First-principles data

According to MACE-MPA-0 (machine-learned potential), NbMo [Cmmm] (-1% biaxial strain in the (001) plane) has a lowest optical phonon frequency at Γ (imaginary shown as negative) of 172.6 cm-1.
At the SevenNet-0 (machine-learned potential) level, Zr2HfS6 [P-3m1] shows a lowest optical phonon frequency at Γ (imaginary shown as negative) of 63.05 cm-1.
At the DFT (PBEsol) level, LiMg7 [No. 187] (-0.5% biaxial strain in the (0001) plane) shows a lowest optical phonon frequency at Γ (imaginary shown as negative) of 103.9 cm-1.
According to PET-OMat-S (machine-learned potential), ZnRhP2 [R3m] has a lowest optical phonon frequency at Γ (imaginary shown as negative) of 55.19 cm-1.
At the DFT (PBEsol) level, Sn2Si3 [No. 8] (+2% biaxial strain in the (001) plane) shows a lowest optical phonon frequency at Γ (imaginary shown as negative) of 61.16 cm-1.
According to PET-OMat-S (machine-learned potential), CdHgSe2 [No. 156] has a lowest optical phonon frequency at Γ (imaginary shown as negative) of 28.84 cm-1.
At the DFT-LDA level, zinc-blende AlP (+1.2% biaxial strain in the (110) plane) shows a lowest optical phonon frequency at Γ (imaginary shown as negative) of 427.7 cm-1.
According to PET-MAD-S 1.6 (machine-learned potential), TiTa [Cmmm] (remark: doubtful: it relaxed to a cell whose proportions differ from the given one's by over 8%) has a lowest optical phonon frequency at Γ (imaginary shown as negative) of 64.51 cm-1.